{"formula": "AlN", "case": "sodium incorporated on the aluminum sublattice (Na_Al), S = 3/2 center, net charge +1, symmetry ~C3v", "xc": "DD-PBE0 on HSE06 geometries", "integrated spin density summed over all Al sites [electrons]": -0.01, "integrated spin density summed over all N sites [electrons]": 2.93, "integrated spin density summed over all Na sites [electrons]": 0.08}
{"formula": "hydroxylated monoclinic ZrO2(-111) surface bearing 4.5 bridging OH per nm²", "case": "reaction O-AlMe(OiPr)* + H2O → O-Al(OH)(OiPr)* + CH4 (co-reactant's ligand exchange; following O-H* + AlMe2(OiPr) → O-AlMe(OiPr)* + CH4; the grafted Al is bonded to two O of the surface), cell area 1.33 nm²", "xc": "RPBE//r2SCAN+rVV10", "remark": "r2SCAN+rVV10 missed its lab check on barriers; a higher saddle may lie on the way; the barrier may be largely the molecule's release from another site", "transition-state energy above the adsorbed reactants [eV]": 1.50, "ΔE_TS (vs. separated reactants) [eV]": 0.84, "back-reaction barrier from the surface-bound products [eV]": 1.98}
{"formula": "gas-phase dissociative ionization e⁻ + InCl(NMe2) → InCl + NMe2⁺ (rearranged) + 2 e⁻", "xc": "ωB97M-V//ωB97X-D3(BJ)", "remark": "not checked against measurements", "thermodynamic threshold (T = 0 K) [eV]": 6.26}
{"formula": "SiH2Cl on CoSi(100) with mixed Co/Si termination and a Me-amd precoverage of 3.2 per nm²", "case": "1.56 nm² cell, Me-amd: N,N'-dimethylacetamidinate", "xc": "optB88-vdW//rev-vdW-DF2", "remark": "the same calculation in rev-vdW-DF2 missed its lab check on clean surfaces; the layer has a lower arrangement that the search missed; the clean surface's cell may differ in width", "coverage-induced change in adsorption energy from the clean surface (positive if weaker) [eV]": 0.50}
{"formula": "bare Ge(100), with buckled dimers (p(2×2))", "case": "surface Ge atom (bonded to 3 Ge, and to Sn of the adsorbate; 0.8 Å below the adsorbate-free surface's top heavy atom) beside the adsorbed product of the step Sn(NMe2)4 → Sn(NMe2)3* + NMe2*, coverage 0.78 per nm²", "xc": "r2SCAN+rVV10", "remark": "the product may have lower forms", "d_min(Ge–Ge) [Å]": 2.42, "longest Ge-Ge bond distance [Å]": 2.51, "surface–adsorbate Ge–Sn bond length [Å]": 2.66}
{"formula": "amorphous HfO2 with a surface fluorine density of 6.7 nm⁻²", "case": "surface O atom (bonded to 3 Hf, and to Al of the adsorbate; 3.1 Å below the adsorbate-free surface's top heavy atom) beside intact adsorbed AlMe3, surface coverage 0.84 nm⁻²", "xc": "r2SCAN+rVV10", "remark": "one small patch, and a learned potential made the glass; the surface is metastable, as it has a lower form", "length of the shortest oxygen–hafnium bond [Å]": 2.17, "O-Hf bond length (max) [Å]": 2.27, "surface–adsorbate O–Al bond length [Å]": 1.89}
{"formula": "Ga-Zn-O in the amorphous phase (Ga:Zn at. ratio 1:1)", "case": "Ga atom (bonded to 4 O; 3.27 Å from the defect) at an O vacancy (charge +2; the missing O was bonded to 4 Zn; nearest metals Zn at 2.3 Å, Zn at 2.5 Å, Zn at 2.7 Å, Zn at 2.7 Å and Ga at 3.3 Å)", "xc": "HSE06 on r2SCAN geometries", "remark": "such values missed their lab check; a learned potential made the glass", "⁷¹Ga C_Q [MHz]": -17.4}
{"formula": "amorphous In-Ga-Zn-O (In:Ga:Zn = 2:3:1)", "case": "Ga atom (neighbours O at 1.85, 1.86 and 1.87 Å; H at 1.62 Å; nearest metal Ga at 3.05 Å; 1.62 Å from the defect) at an O vacancy holding one H (charge +1; as H on metal; the missing O was bonded to 2 In and 2 Ga; nearest metals Ga at 1.9 Å, Ga at 2.2 Å, In at 2.4 Å, In at 2.4 Å and Zn at 3.5 Å)", "xc": "HSE06 ΔSCF on r2SCAN geometries", "remark": "not checked against measurements; a learned potential made the glass; without the cell's charged background, about 0.2 eV higher per unit of positive charge", "Ga 2p core-level shift (CLS) from the mean Ga binding energy in the pristine film [eV]": 0.68}
{"formula": "α-quartz SiO2(10-10) with 7.6 vicinal silanols per nm², after adsorbing 4.6 HCl per nm²", "case": "1.31 nm² supercell", "xc": "r2SCAN+rVV10", "valence band edge of the top half of the slab, referenced to the vacuum level [eV]": -8.48, "conduction band minimum of the slab's upper half relative to vacuum [eV]": -1.76}
{"formula": "amorphous In-Ga oxide (In:Ga = 1:5)", "case": "12 non-hydroxyl O atoms (those within 4 Å of the defect) at interstitial H (charge +1; as a hydroxyl; nearest metals Ga at 2.3 Å, Ga at 2.5 Å, Ga at 2.7 Å, In at 2.9 Å and In at 3.1 Å)", "xc": "r2SCAN", "remark": "not checked against measurements; a learned potential made the glass; without the cell's charged background, about 0.2 eV higher per unit of positive charge", "initial-state ⟨E_B(defect) − E_B(no defect)⟩ for the O 1s level of the same atoms [eV]": 0.24}
{"formula": "monoclinic InGaZnO4", "sg": "P2/m", "case": "tin-vacancy pair (Sn_Ga–V_Zn), ordered cations, spin moment of 1 μB in the 0 charge state and 0 μB in the -1 charge state", "xc": "DD-r2SCAN", "remark": "one charge is never the lowest (negative U)", "configuration coordinate displacement ΔQ for the 0/-1 transition [amu^½ Å]": 2.76, "maximum atomic displacement between charge states 0 and -1 [Å]": 0.12}
{"formula": "cubic BAs", "sg": "F-43m", "case": "arsenic-on-boron antisite (As_B), net spin moment: 1 μB for charge +1, 0 μB for charge 0", "xc": "HISS", "remark": "such values missed their lab check", "vertical transition energy for radiative electron capture, initial charge state +1 [eV]": 0.48, "E_opt (vertical), electron photoionization to the conduction band from charge 0 [eV]": 0.60, "vertical photoluminescence energy for hole capture at charge 0 [eV]": 1.55, "E_opt (vertical), hole photoionization to the valence band from charge +1 [eV]": 1.67}
{"formula": "[In(H3SiO4)2(H2O)5]⁺ cation in water", "case": "pentagonal bipyramidal, singlet, ligand bound by 2 O, protonated at O ×6; ligand, in any protonation state: silicate", "xc": "B3LYP-D4/C-PCM with 12 explicit outer waters", "average distance between In and the ligand's coordinating O [Å]": 2.078, "d_avg(In–OH₂) [Å]": 2.357, "total number of HBs donated to the outer solvating waters": 12, "number of hydrogen bonds accepted from outer-sphere water molecules": 5}
{"formula": "rutile GeO2 (P42/mnm) with Ti/(Ti+Ge) = 4.17% (1.5×10²¹ cm⁻³)", "case": "periodically repeated neutral dopants, lattice constants fixed at the undoped r2SCAN values, no SOC", "xc": "HSE06 on r2SCAN geometries", "remark": "not checked against measurements", "band center of the second-lowest Ti d-derived conduction-band level relative to E_VBM [eV]": 4.70, "lower edge of the second-lowest Ti d resonance in the conduction band relative to the valence band maximum [eV]": 4.59, "upper edge of the second-lowest Ti d resonance in the conduction band relative to the VBM [eV]": 4.82, "occupancy of the second-lowest-energy Ti d-like state in the CB [%]": 0.0, "share on Ti of the second-lowest Ti d level in the conduction band [%]": 84}
{"formula": "β-Si3N4", "sg": "P63/m", "case": "C on Si's site next to Hf on Si's site, charge -3, spin 1/2, about C1 symmetry, nucleus: Si with 4 N at 1.77 to 1.91 Å and 1 C at 1.93 Å, 1.93 Å from the atom with the most spin", "xc": "HSE06", "remark": "the isotropic part lacks core polarization", "eigenvalue of A(²⁹Si) closest to zero [MHz]": 15.2, "²⁹Si A-tensor principal component of second-largest magnitude [MHz]": 17.8, "²⁹Si A-tensor eigenvalue of greatest magnitude [MHz]": 20.5}
{"formula": "MoO2Br2* → MoO2Br* + Br* on Mo(321) precovered with 12.6 NH/nm²", "case": "supercell area of 1.11 nm²", "xc": "rev-vdW-DF2", "remark": "this method missed its lab check on clean surfaces' barriers; it may split as it lands; a ligand has nearly left the adsorbed molecule", "reaction barrier measured from the adsorbed reactant [eV]": 0.14}